Computed values

crystal  symmetry  case  theory  remark  result
GeSi2O6  C2, #5  uniaxially strained by -1% along [001]  HSE06@PBE  -  calculated bandgap 6.48 eV
HfZr2SiO8  I-4, #82  -  r²SCAN  -  hole conductivity effective mass (directional harmonic mean) 2.132 mₑ
RuNi2Cu  P-6m2  -  PBE  -  ΔH_f 0.09 eV per atom
CaTaFe4  F-43m, #216  -  r²SCAN  -  total magnetic moment per atom 1.14 μB per atom
Ti2NbGe6  C222, #21  (010) in-plane biaxial strain of -3%  PET-OMat-S (machine-learned potential)  -  volume per atom 15.6 Å³/atom
In2GaPSb2  P3m1, #156  -  PET-OMat-S (machine-learned potential)  -  ΔH_f -0.12 eV per atom
tetradymite-type Sb2SeTe2  R-3m, #166  uniaxially strained by +3% along [11-20]  PET-MAD-S 1.6+D3(BJ) (machine-learned potential)  -  E(ε) − E(0) 4.104 meV atom⁻¹; tension-positive uniaxial stress 1.406 GPa
CsPbClI2  Pmmm, #47  -  PBE  -  volume per atom 45.6 Å³/atom
hafnium silicate  F-43m, #216  -  mBJ  -  calculated minimum direct energy gap 8.044 eV
Zn2SnGeO6  R3, #146  (0001) in-plane biaxial strain of -1.5%  PBE  -  electron band mass 0.20 mₑ
cubic SrZrO3  Pm-3m  at 3 GPa  PET-MAD-S 1.6 (machine-learned potential)  without LO-TO splitting  ω_max(Γ) 583 cm-1
ordered Sn1.5Si1.5N4  R3, #146  -  PET-OMAD-S (machine-learned potential)  -  elastic stiffness coefficient c44 66.41 GPa; ν_VRH 0.322; H_V (empirical estimate) 10.59 GPa; longitudinal sound velocity v_l (polycrystalline) 7.038 km/s; polycrystalline shear wave velocity 3.608 km/s; Debye temperature (elastic) 523.3 K